First-principles data

r2SCAN meta-GGA predicts that tetragonal Pt3Rh5 (I4/mmm) (remark: doubtful) has a ΔH_mix from the Fm-3m end members Rh and Pt of -20.27 meV atom⁻¹.